Simulation summary

We ran r²SCAN+rVV10 on the cobalt niobium nitride Co<sub>2</sub>NbN<sub>2</sub> (C2/m, #12) and found that its shear modulus is 85 GPa and its Young's modulus is 229 GPa.
We ran r²SCAN on Ba2FeNi2N2 (Cmce) and found that its shear modulus is 27 GPa and its Young's modulus is 71 GPa.
When hübnerite (manganese(II) tungstate) is calculated with r²SCAN+U, the shear modulus is 55 GPa and the Young's modulus is 145 GPa.
We ran r²SCAN on TaMo2C2 (R-3m) and found that its shear modulus is 113.3 GPa and its Young's modulus is 302 GPa.
When the titanium chromium germanide TiCrGe (I4/mmm, #139) is calculated with r²SCAN, the shear modulus is 75 GPa and the Young's modulus is 186 GPa.
We ran r²SCAN on pyrochlore bismuth zirconate and found that its shear modulus is 77 GPa and its Young's modulus is 199 GPa.
We ran r²SCAN on Fe<sub>6</sub>NiRh<sub>4</sub>Ga intermetallic (P2/m, #10) and found that its shear modulus is 64 GPa and its Young's modulus is 175 GPa.
When the molybdenum chromium germanide MoCrGe<sub>4</sub> (F222, #22) is calculated with PBEsol, the shear modulus is 71 GPa and the Young's modulus is 186 GPa.
When the zirconium iron ruthenium boride ZrFeRu<sub>2</sub>B<sub>2</sub> (P-6m2, #187) is calculated with r²SCAN, the shear modulus is 81 GPa and the Young's modulus is 212 GPa.
We ran r²SCAN on NiAs-type chromium(II) selenide and found that its shear modulus is 22 GPa and its Young's modulus is 61 GPa.
We ran r²SCAN on LuScVFe<sub>3</sub> intermetallic (R3m, #160) and found that its shear modulus is 61 GPa and its Young's modulus is 150 GPa.
We ran r²SCAN on the lanthanum iron phosphide LaFe<sub>5</sub>P<sub>3</sub> (Pnma, #62) and found that its shear modulus is 68 GPa and its Young's modulus is 170 GPa.